Formula, Case, Functional, Remark, Result
Al substituting for Si at the coincidence interface of Si-terminated CoSi2(111) with β-Si3N4(0001), "substituting on the most open Si site, one solute atom per 0.49 nm², matched at 4:1 surface cells, rotated by 0°, Si3N4 strained by -1.2% and -1.2%", r2SCAN, "not checked against measurements; an idealized interface, with no sites tried inside the Si3N4", E_seg relative to a substitutional site in bulk CoSi₂ (negative if bound) -0.05 eV
Cl substituting for Si at the Σ5 (310)[001] symmetric tilt grain boundary in fluorite CoSi2, "substituting for Si 1.2 Å from the boundary plane, one solute atom per 0.89 nm²", r2SCAN, not checked against measurements, E_seg relative to a substitutional site in bulk CoSi₂ (negative if bound) -0.61 eV
substitutional C on the Si site at the Si-terminated CoSi₂(111)/N-terminated WC-type TaN(0001) coincidence interface, "one solute atom per 0.86 nm², with TaN strained -2.2% and -2.2% to fit a 7:12 surface-cell match at 10.9° rotation", r2SCAN, "not checked against measurements; an idealized interface, with no sites tried inside the TaN; a lower structure may exist; the clean interface may be only metastable", impurity segregation energy at the most favourable site with respect to a substitutional lattice site in bulk CoSi₂ (negative = exothermic) -1.17 eV
S substituting for Si at the coincidence interface of Si-terminated CoSi2(111) with bcc Ta(110), "Si-site substitution 0.4 Å from the interfacial plane, one impurity atom per 1.22 nm², supercell of 5:8 surface unit cells, 24.7° in-plane rotation, 0.5% and -1.5% strain applied to Ta", r2SCAN, "not checked against measurements; an idealized interface, with no sites tried inside the Ta", E_seg relative to a substitutional site in bulk CoSi₂ (negative if bound) -0.75 eV
S substituting for Co at the coincidence interface of Si-terminated CoSi2(111) with Ru(0001), "substituting on the most open Co site, one solute atom per 0.86 nm², matched at 7:13 surface cells, rotated by 5.2°, Ru strained by 2% and 2%", r2SCAN, "not checked against measurements; an idealized interface, with no sites tried inside the Ru", E_seg relative to a substitutional site in bulk CoSi₂ (negative if bound) -0.40 eV
S substituting for Si at the coincidence interface of Si-terminated CoSi2(111) with two sheets of graphene, "one solute per 1.10 nm² of interface, 3:7 surface-cell match, rotation angle 10.9°, graphene under 0.1% and 0.1% in-plane strain", RPBE+D4, "not checked against measurements; an idealized interface, with no sites tried inside the graphene", impurity segregation energy at the most favourable site with respect to a substitutional lattice site in bulk CoSi₂ (negative = exothermic) -1.97 eV
P substituting for Co at the coincidence interface of Si-terminated CoSi2(111) with Si-terminated 3C-SiC(111), "one solute atom per 1.10 nm², with SiC strained 1.5% and 1.5% to fit a 9:13 surface-cell match at 13.9° rotation", PBEsol, "not checked against measurements; an idealized interface, with no sites tried inside the SiC", impurity segregation energy at the most favourable site with respect to a substitutional lattice site in bulk CoSi₂ (negative = exothermic) -0.30 eV
S substituting for Co at the coincidence interface of Si-terminated CoSi2(111) with N-terminated wurtzite AlN(000-1), "one solute atom per 1.10 nm², with AlN strained 0.7% and 0.7% to fit a 9:13 surface-cell match at 13.9° rotation", r2SCAN, "not checked against measurements; an idealized interface, with no sites tried inside the AlN; the solute relaxes over 1 Å off that site", impurity segregation energy at the most favourable site with respect to a substitutional lattice site in bulk CoSi₂ (negative = exothermic) -0.80 eV
P substituting for Co at the coincidence interface of Si-terminated CoSi2(111) with Ti(0001), "one solute atom per 0.86 nm², matched at 7:12 surface cells, rotated by 10.9°, Ti strained by -2.2% and -2.2%", RPBE, "not checked against measurements; an idealized interface, with no sites tried inside the Ti; the partner has distorted; the interface was relaxed in a higher electronic state", impurity segregation energy at the most favourable site with respect to a substitutional lattice site in bulk CoSi₂ (negative = exothermic) -0.18 eV